Calculated properties

Task: estimate the r²SCAN+rVV10//rev-vdW-DF2 result for Br–H bond scission in adsorbed HBr on Mo(321) with a Br precoverage of 7.2 × 10^14 cm⁻² (1.11 nm² cell) (remark: the same calculation in rev-vdW-DF2 missed its lab check on clean surfaces' barriers; the saddle is mainly another motion than the bond's breaking; the clean surface's value is doubtful).
Answer: change in apparent activation energy relative to the clean surface, both measured from the gas phase 0.34 eV

Task: estimate the RPBE//rev-vdW-DF2 result for the reaction Ir(EtCp)(chd)* → Ir(cyclo[CH2CHCHCHCHCH])(EtCp)* + H* on Ir(211) precovered with 7.7 CO per nm² (1.82 nm² cell, chd: 1,3-cyclohexadiene) (remark: the clean surface's value is doubtful).
Answer: change in apparent activation energy relative to the clean surface, both measured from the gas phase 5.20 eV

Q: What does optB88-vdW//rev-vdW-DF2 give for the reaction Rh(Me-amd)(CO)2* → Rh(Me-amd)(CO)* + CO* on Rh(111) precovered with 10.2 Si per nm² (1.57 nm² cell, Me-amd: N,N'-dimethylacetamidinate) (remark: the same calculation in rev-vdW-DF2 missed its lab check on clean surfaces' barriers; the barrier may be too high, as the path starts above the reactants' lowest state; it binds differently on the clean surface)?
A: The change in apparent activation energy relative to the clean surface, both measured from the gas phase is 0.77 eV.

Q: What does optB88-vdW//rev-vdW-DF2 give for RuF5* + Al* → RuF4* + AlF* over Ru(0001) at an Al precoverage of 13.8 per nm² (1.02 nm² cell) (remark: the same calculation in rev-vdW-DF2 missed its lab check on clean surfaces' barriers; the barrier may be too high, as the path starts above the reactants' lowest state; further bonds break past the saddle)?
A: The change in apparent activation energy relative to the clean surface, both measured from the gas phase is -0.85 eV.